{"compound": "AuCu3-type Sn3Y", "space_group": "Pm-3m", "method": "optB88-vdW", "bulk modulus [GPa]": 58}
{"compound": "BiSc3O6", "space_group": "R3", "method": "PBEsol", "bulk modulus [GPa]": 157}
{"compound": "ordered Ta0.5Nb0.5N", "space_group": "P-6", "method": "PET-MAD-S 1.6 (machine-learned potential)", "bulk modulus [GPa]": 281}
{"compound": "ZnPbS2", "space_group": "R-3m", "method": "PBEsol", "bulk modulus [GPa]": 76}
{"compound": "Mg3SeTe2", "space_group": "C222", "method": "PET-OMat-S (machine-learned potential)", "bulk modulus [GPa]": 42}
{"compound": "W3CP2", "space_group": "R32", "method": "PBE", "bulk modulus [GPa]": 272}
{"compound": "SnCo2Zr", "space_group": "Fm-3m", "system": "lattice parameters set to TiCo2Sn values", "method": "PBEsol", "bulk modulus [GPa]": 259}
{"compound": "In2Pt8Se", "space_group": "P4/mmm", "method": "PET-OMat-S (machine-learned potential)", "bulk modulus [GPa]": 159}
{"compound": "SrO (strontium oxide)", "space_group": "Fm-3m", "system": "lattice parameters set to BaO values", "method": "rigid-ion Morse (force field)", "bulk modulus [GPa]": 22, "experimental value": "unstrained SrO (rocksalt, Fm-3m): bulk modulus 88 GPa (adiabatic)"}
{"compound": "Co9MoTaTi", "space_group": "P4mm", "method": "EAM (force field)", "bulk modulus [GPa]": 174}
{"compound": "Hg2SSe", "space_group": "Cm", "method": "PET-OMAD-S (machine-learned potential)", "bulk modulus [GPa]": 53}
{"compound": "InAl2As3", "space_group": "P3m1", "system": "on the lattice of InAl2Sb3", "method": "PBE", "bulk modulus [GPa]": 16}